Formula & Space group & Functional & Volume [Å3/atom] \\
\hline
ordered Sr$_{0.25}$Ca$_{0.75}$Po & Pm$\bar{3}$m, cubic & hybrid DFT (HSE06) & 36.4 \\